Calculated properties

According to r2SCAN meta-GGA, Ni4Zr2HfSb4 in I-42m has a bulk modulus B_0 of 119 GPa. According to r2SCAN meta-GGA, GaNiCe in Pnma has a bulk modulus B_0 of 68 GPa. At the r2SCAN meta-GGA level, In3PtNa3O8 in C2/m shows a bulk modulus B_0 of 90 GPa. According to r2SCAN meta-GGA, α-lithium aluminate in R-3m has a bulk modulus B_0 of 156 GPa. At the r2SCAN+rVV10 level, Zr3N4 in Pnma shows a bulk modulus B_0 of 211 GPa. In experiments on Zr3N4 (cubic (c-Zr3N4), I-43d), the bulk modulus is 219 GPa. According to DFT (PBEsol), La4GeSe3 in I4/mmm has a bulk modulus B_0 of 72 GPa. At the r2SCAN meta-GGA level, Sn2Ra3O7 in I4/mmm shows a bulk modulus B_0 of 114 GPa. According to r2SCAN meta-GGA, Mg4Ca3SrSi8O24 in P2 has a bulk modulus B_0 of 118 GPa. According to r2SCAN+rVV10, Ti3N in R-3c has a bulk modulus B_0 of 170 GPa. At the r2SCAN+rVV10 level, TiB (titanium monoboride) in Pnma shows a bulk modulus B_0 of 219 GPa. At the r2SCAN meta-GGA level, Lu4Al2O9 (LuAM) in P21/c shows a bulk modulus B_0 of 151 GPa. According to r2SCAN meta-GGA, InAgZr2 in P4/mmm has a bulk modulus B_0 of 106 GPa.